Calculated properties

r2SCAN+rVV10 predicts that monoclinic PbTi4O9 (C2) has a hole effective mass (harmonic mean over directions) of 3.029 m₀. In experiments on Ne (solid, Fm-3m) at ambient pressure, the band gap is 21.4 eV (between occupied and unoccupied single-particle bands). evGW0@r2SCAN predicts that cubic Ne (neon) (Fm-3m) (P = 4 GPa) has a computed minimum direct band gap of 20.98 eV. rVV10 gives CdNi2Br6 (P-31m) an enthalpy of formation of -0.8 eV atom⁻¹. DFT (r2SCAN) predicts that orthorhombic Sr2Ta2O7 (strontium pyrotantalate) (Cmc2_1) (+1% biaxial strain parallel to (001)) has an average electron effective mass of 0.77 m₀. hybrid DFT (HSE06) predicts that Zn3STe2 (C222) (-0.75% biaxial strain in the (001) plane) has a computed electronic band gap of 1.2 eV. DFT (r2SCAN) predicts that γ-iron disilicide has a density of states N(E) averaged over approximately E_F ± 0.2 eV of 0.839 states/eV per atom and a Fermi-surface average of v_F of 4.361 10⁵ m/s. vdW-DF-C09 predicts that orthorhombic La2Ni2Au (Cmmm) has a density of states N(E) averaged over approximately E_F ± 0.2 eV of 0.803 states/eV per atom. hybrid DFT (HSE06) predicts that triclinic Zr2CrWTa4C8 (P-1) (+3% biaxial strain parallel to (001)) has a total magnetic moment per atom of 0.1 μB/atom.